Computed values

According to MS2, monoclinic BIn₂N₅Sc₂ [Cm] (remark: doubtful: it includes the strain energy of another functional's geometry) has an E_f of -0.64 eV/atom.
According to r2SCAN+D3(BJ), cubic ordered MgTe₀.₇₅Se₀.₂₅ [P-43m] (remark: doubtful: it includes the strain energy of another functional's geometry) has an E_f of -1.13 eV/atom.
At the WC level, cubic HfO₆PbSrZr [F-43m] shows an E_f of -3.06 eV/atom.
At the LAK level, orthorhombic ordered Zr₀.₂₅Ti₀.₇₅O₂ [Immm] (remark: doubtful: it includes the strain energy of another functional's geometry) shows an E_f of -3.47 eV/atom.
At the DFT (LDA) level, orthorhombic CdSe₆Sn₅ [Cmm2] shows an E_f of -0.24 eV/atom.
At the PET-OMAD-S (machine-learned potential) level, tetragonal BaBi₄CaPd₄ [I4/mmm] shows an E_f of -0.44 eV/atom.
At the DFT-PBE level, L10 FeNi shows an E_f of -0.07 eV/atom.
According to LAK, L10 NiPd (remark: doubtful: it includes the strain energy of another functional's geometry) has an E_f of 0.05 eV/atom.